DFT results

HfZrO4 (hafnium zirconium oxide) in P21, #4, Gd substituting for Zr, atomically ordered alloy by DD-RSH-CAM → displacement of the Gd atom from the lattice site (charge +1) 0.05 Å